DFT results

Q: What does r²SCAN give for monoclinic Cl6 Cs1 V1(010) in C2/m, no. 12 (slab thickness = 17.2 Å)?
A: The theoretical band-gap energy is 1.01 eV.

Task: estimate the PBEsol result for the Hᵢ× defect in hexagonal C1 Cr1 Ga1 Ta1 in P6̄m2, no. 187 (supercell of 32 atoms).
Answer: electronic DOS in a window of about ±0.4 eV centered on the Fermi energy 0.662 states/eV per atom, net spin magnetization integrated over the cell 0.000 μB and maximum atom-resolved spin moment 0.000 μB

Q: What does SCAN+rVV10 give for Sr substituting for Rb in RbTe in Pbam (1 in 16) (remark: doubtful: it includes the strain energy of another functional's geometry)?
A: The substitution energy E_sub is -0.28 eV.

Task: estimate the PBEsol result for Ag substituting for Ru in La2RuCo3 in P63/mmc (1 in 6).
Answer: substitution energy E_sub 0.55 eV

Q: What does HSE06 give for the v_Bi× defect in rhombohedral Bi1 Na1 O6 Sc2 in R3, no. 146 (supercell of 40 atoms) (remark: doubtful)?
A: The theoretical maximum gap around the Fermi energy is 1.595 eV.

Q: What does r2SCAN+D4 give for an ultrathin sheet of monoclinic Ca1 F12 Sb2 in C2, no. 5 (1 monolayer)?
A: The electron affinity (EA) is 5.24 eV.

Task: estimate the LDA result for monoclinic As1 Ga4 N3(010) in Cm, no. 8 (slab thickness = 6.7 Å).
Answer: IP 5.42 eV

Q: What does PBEsol give for Mg3Zr3Sc in Cmcm?
A: The electronic DOS in a window of about ±0.4 eV centered on the Fermi energy is 0.783 states/eV per atom and the enthalpy of mixing ΔH_mix from the I4/mmm end members Mg₃Zr₄ and Mg₃Sc₄ is -7.683 meV/atom.

Q: What does r²SCAN give for the v_Sn× defect (site 2 of 3) in orthorhombic Au1 Sb3 Sn4 in Pmn2₁, no. 31 (supercell of 32 atoms) (remark: doubtful: a label or description may not fit the structure that was computed)?
A: The electronic DOS in a window of about ±0.4 eV centered on the Fermi energy is 0.337 states/eV per atom.

Q: What does SCAN give for the (010) surface of InAlPSb in Cc (17.0 Å film)?
A: The IP is 5.14 eV.

Q: What does PBEsol give for the (100) surface of KAuBr3 in C2/m (16.2 Å film)?
A: The IP is 5.36 eV.

Task: estimate the PBEsol result for tetragonal Cu1 Ga2 Hf2 in P4/mbm, no. 127 (remark: without LO-TO splitting).
Answer: highest-frequency Γ mode without LO–TO splitting 256 cm^-1

Q: What does PET-OMAD-S (machine-learned potential) give for orthorhombic Ag1 Cu5 in Cmmm, no. 65?
A: The formation energy per atom is 0.05 eV per atom.

Task: estimate the PBEsol+DMFT result for the v_P× defect (3-fold site) in trigonal Mn1 P1 Pd1 in P31m, no. 157 (supercell of 27 atoms).
Answer: largest lasting magnetic moment of any d shell in the paramagnetic regime 3.517 μB and largest instantaneous d-shell magnetic moment 3.664 μB

Task: estimate the HSE06 result for orthorhombic Mg3 O4 Zn1(100) in Imm2, no. 44 (slab thickness = 8.7 Å).
Answer: theoretical E_g^dir 3.898 eV

Task: estimate the SOGGA result for tetragonal K2 Mg1 Sn1 Te4(100) in I4̄2m, no. 121 (slab thickness = 8.6 Å).
Answer: surface formation energy 0.22 J/m2